DFT results

[rev-vdW-DF2//r2SCAN+rVV10] AlMe2(OiPr) adsorbed on bare monoclinic HfO2(001), coverage 0.95 per nm², reacted: split into AlC4H10O (on Hf and O) and CH3 (on Hf), 1 Al-C bond opened (remark: not checked against measurements; counts from the monomer, though the vapour can be largely dimers; the surface is metastable, as it has a lower form; other products may be lower): reactive adsorption energy from the gas (negative if exothermic) = -3.95 eV